Calculated properties

Ru [Fm-3m], Li_Ru at the (111) intrinsic stacking fault
functional: r2SCAN (VASP)
remark: this method missed its lab check
Δγ per 1% of sites (dilute random solution estimate): 4.1 mJ/m²

OH-terminated amorphous SiO2 (4.1 OH nm⁻²), reaction O-H* + GaCl3 → O-GaCl2* + HCl, in-plane cell area 1.45 nm²
functional: ωB97M-V//r2SCAN+rVV10
remark: r2SCAN+rVV10 missed its lab check on barriers; one patch of a glass that a learned potential made; the reference surface relaxed to a lower form; the slab has a lower form
ΔE_TS (vs. separated reactants): -0.38 eV

amorphous-phase CaMgSi2O6, reaction Ca-O + H2O → Ca-OH + H-O of one molecule with one Ca-O bond, at one 2.45 Å bond picked for a low transition state and for a low product, with the attacked Ca bonded to 5 O, and the leaving O to 1 Si, 1 Mg and 1 Ca at angles of 98° and 137° to the bond
functional: transition-state theory on r2SCAN+rVV10
remark: not checked against measurements; a learned potential made the glass; other bonds change too; may be several orders of magnitude too high; the search is unsure in glasses with a metal; rough, as the saddle's unstable mode wasn't resolved; no tunnelling or back reaction
log10 rate coefficient (s⁻¹, molecule already at the bond, 25 °C): 8.6
log10 of the reaction rate per bond in s⁻¹ at 25 °C, in equilibrium with the gas at 1 bar: 8.6

a-Al2O3/a-Si3N4 stack, N atom (bonded to 2 Si at 1.71 to 1.73 Å and 1 Al at 1.89 Å; 0.2 Å into the amorphous Al2O3 from the interface) in a stack
functional: HSE06 hybrid DFT
remark: one small model of the interface
ground-state N partial charge from intrinsic atomic orbitals: -1.13 e

bare α-Al2O3(0001), ordered monolayer of the thiol C11H25NS (R-SH → RS* + H*, R = 11-aminoundecyl, H* on a surface anion)
functional: r2SCAN+rVV10 on rev-vdW-DF2 geometries
remark: this kind of calculation missed its lab check
energetically most favorable coverage on a per-molecule basis (out of 2.56, 3.41 and 5.11): 3.41 molecules/nm²

BHI/Cu(111)
functional: rev-vdW-DF2
remark: this method missed its lab check; some starts fell apart, so it may be short-lived
formation energy relative to BH3(g), HI(g) and H2(g): -1.63 eV

gas-phase dissociation BMe2(NCO) → BMe(NCO) + CH3
functional: PBE0-D3(BJ)//ωB97X-D3(BJ)
remark: not checked against measurements
bond dissociation energy at 0 K: 4.24 eV

gaseous GaH2(NMe2)⁻, doublet, anion of: (dimethylamido)dihydridogallium
functional: ωB97X-D3(BJ)
remark: the ion is at best metastable
distance between the central Ga atom and a coordinating H atom: 1.617 Å
d(Ga–N): 1.930 Å
H–Ga–H angle: 116 degrees
bond angle ∠(H–Ga–N): 107 degrees

amorphous In-Ga-Zn oxide (In:Ga:Zn = 1:1:4), Zn atom (bonded to 4 O; 3.97 Å from the defect) at an O vacancy (charge 0; the missing O was bonded to 1 In, 1 Ga and 2 Zn; nearest metals Ga at 1.6 Å, Zn at 1.7 Å, In at 2.4 Å, Zn at 2.6 Å and Zn at 3.3 Å)
functional: r2SCAN meta-GGA
remark: such values missed their lab check; a learned potential made the glass
nuclear quadrupole coupling constant C_Q of ⁶⁷Zn: -14.9 MHz
asymmetry parameter of the nuclear quadrupole interaction: 0.74

H interstitial in an amorphous Ga-Zn mixed oxide (Ga:Zn = 1:5 by moles of metal), average over samples, Fermi energy at the conduction band bottom, with respect to ½H2
functional: r2SCAN meta-GGA
remark: a learned potential made the glass; the activation energy is too high, to judge by measurements
formation plus migration energy for long-range diffusion, from the lowest-energy site, charge state +1: 0.18 eV

amorphous WO3 with 4.1 OH per nm² (a model of tungsten's native oxide), carrying the product of Mo(CO)6 → Mo(CO)5* + CO, reaction Mo(CO)5* + H2 → Mo(CO)5(H2) (which leaves the surface), 1.46 nm² supercell, gas pressure 10 Pa
functional: transition-state theory on r2SCAN+rVV10
remark: not checked against measurements; one patch of a glass that a learned potential made; the precursor's own reaction is doubtful
log10 of the net rate per site in s⁻¹ at 150 °C, for this reaction in the absence of competing ones: -2.6
log10 of the net rate per site in s⁻¹ at 250 °C, for this reaction in the absence of competing ones: -1.4
log10 of the net rate per site in s⁻¹ at 350 °C, for this reaction in the absence of competing ones: -0.5
log10 of the net rate per site in s⁻¹ at 450 °C, for this reaction in the absence of competing ones: 0.1

zinc-blende GeSi, W substituting for Ge, chemically ordered model, uncharged defect, 2 unpaired e⁻
functional: HSE06 (partly with r2SCAN force constants) + T-matrix and Boltzmann transport
remark: the same calculation in r2SCAN missed its lab check; leaves out scattering by the defect's spin or reorientation; from a small supercell, whose images affect the defect strongly; the real, disordered material conducts heat much less well
lattice heat conductivity for 1 × 10¹⁷ defects per cubic centimetre at room temperature: 131 W/m-K
300 K lattice thermal conductivity at a defect density of 1E18 cm-3: 122 W/m-K
κ_lat(300 K) at a defect concentration of 1×10¹⁹ cm⁻³: 89.4 W/m-K
lattice heat conductivity for 1 × 10²⁰ defects per cubic centimetre at room temperature: 42.2 W/m-K
κ_L at room temperature with 1 × 10²¹ defects/cm³: 14.6 W/m-K

amorphous In-Ga-Zn oxide (In:Ga:Zn = 3:1:1), Zn atom (neighbours O at 1.94, 2.01 and 2.05 Å; H at 1.64 Å; nearest metal In at 3.10 Å; 1.64 Å from the defect) at an O vacancy holding one H (charge -1; as H on metal; the missing O was bonded to 2 In and 2 Zn; nearest metals Ga at 1.6 Å, In at 1.6 Å, Zn at 2.1 Å, Ga at 3.2 Å and Zn at 3.4 Å)
functional: LAK on r2SCAN geometries
remark: such values missed their lab check; a learned potential made the glass; it may ionize in a larger cell; metals trap two of the electrons, and in HSE06 such forms are almost never as stable as charge +1; the sign means little, as η is near 1
nuclear quadrupole coupling constant C_Q of ⁶⁷Zn: 19.0 MHz
asymmetry parameter of the nuclear quadrupole interaction: 0.91

the gas-phase ion-pair formation e⁻ + MnCl(CO)3 → MnCl(CO)2⁻ + CO⁺ + e⁻
functional: B2GP-PLYP-D3(BJ)//ωB97X-D3(BJ)
remark: not checked against measurements; the double hybrid and the other functionals disagree; a ground state's spin is unsure
thermochemical threshold at 0 K: 14.28 eV

monoclinic HfO2 [P21/c], F on O's site next to interstitial F, charge -1, spin 1/2, on the O site with 3 Hf at a mean 2.08 Å, about C1 symmetry, nucleus: Hf with 7 O at 2.05 to 2.26 Å, 3.42 Å from the atom with the most spin
functional: PBEsol on HSE06 geometries
atomic spin population (Voronoi partitioning): 0.021 electrons

β-Si3N4, P substituting for N, 3-fold Si-coordinated N site, mean distance 1.74 Å, total magnetic moment 1 μB for q = +1 and 0 μB for q = 0, metastable configuration for q = +1
functional: HSE06 hybrid DFT
remark: one charge is never the lowest (negative U)
configuration-coordinate difference ΔQ between the q = +1 and q = 0 equilibrium geometries: 4.37 amu^½ Å
max. atomic displacement, +1/0: 0.70 Å

polar Pca2₁ phase of ZrO2 with 3.12 cat.% Gd and 3.12 cat.% Nb, no applied stress, one quasirandom Zr30GdNbO64 supercell, lowest-energy route found for polarity inversion of 32 f.u., path unconstrained
functional: DFT-LDA
remark: not checked against measurements
polarization reversal barrier: 27.1 meV per formula unit

In2O3 with an amorphous structure, O atom (bonded to 3 In; 3.10 Å from the defect) at an O vacancy (charge 0; the missing O was bonded to 3 In; nearest metals In at 1.7 Å, In at 2.0 Å, In at 2.6 Å, In at 3.8 Å and In at 3.8 Å)
functional: r2SCAN meta-GGA
remark: such values missed their lab check; a learned potential made the glass; it may ionize in a larger cell
¹⁷O quadrupole coupling constant (C_Q): 4.43 MHz
asymmetry parameter of the nuclear quadrupole interaction: 0.59

Te-substituted Pca2₁ HfO2, 3.12% of cation sites, fully relaxed, one Hf31TeO64 special quasirandom structure (SQS), single-domain, x_1 along the long axis and x_3 along P, with P referenced to fluorite
functional: DFT-LDA
remark: not checked against measurements
d33 piezoelectric coefficient: -2.2 pm/V
d31 piezoelectric coefficient: -1.7 pm/V
d32 piezoelectric coefficient: -1.7 pm/V
d15 piezoelectric coefficient: -1.9 pm/V
d24 piezoelectric coefficient: 7.0 pm/V
d33,f piezo coefficient of a clamped thin film (c-axis direction): -3.38 pm/V

amorphous HfO2 layer between (001)-oriented TiN electrodes with an additional 5.2 oxygen atoms per square nanometre, O atom (bonded to 1 B at 1.42 Å, 1 Ti at 2.06 Å and 1 Hf at 2.12 Å; bonded to the added B; 1.9 Å into the amorphous HfO2 from the electrode's outer plane) at interstitial B (2.4 Å into the amorphous HfO2 from the electrode's outer plane) in a stack
functional: LAK ΔSCF on r2SCAN geometries
remark: atoms' shifts narrowly missed their lab check; one small model of the interface; the stack has a lower, rebuilt form; includes a wider rearrangement of the stack; the oxide's binding energies are probably too high
E_B(O 1s) relative to E_F, calibrated to one measured peak: 531.78 eV

BuOH adsorbed on 4H-SiC(0001), with one OH on each top Si atom, 1.02 intact molecules per nm²
functional: HSE06-D3//r2SCAN+rVV10
remark: not checked against measurements; an idealized termination
adsorption energy, negative when adsorption is favourable: -0.65 eV

Ni adatom on Al/Ni-terminated D513 Ni2Al3(11-20), ideal, unreconstructed surface
functional: RPBE
remark: not checked against measurements; uses lower magnetic states in which it wasn't relaxed; this ideal face wouldn't be stable in equilibrium
300 °C effective formation energy referred to the bulk crystal at stoichiometry: 0.26 eV

H2S adsorbed on Ge(100)-(2×1), with one Cl on each dimer atom, coverage 0.78 per nm², intact
functional: r2SCAN+rVV10
closest nonbonded contact between adsorbate H and surface Cl: 3.04 Å
largest S-H bond length change upon adsorption: 0.001 Å

aqueous [Sr(C2H4NO2)(H2O)7]⁺, dodecahedral, singlet, ligand bound by 1 carboxyl O; ligand, in any protonation state: glycinate
functional: ωB97M-V/SMD//B3LYP-D4 with no outer waters
highest occupied MO energy: -9.729 eV
E(LUMO) (may correspond to a diffuse state): 0.356 eV
ΔE_solv (continuum model): -346.6 kJ/mol
dipole moment about the center of mass: 17.42 D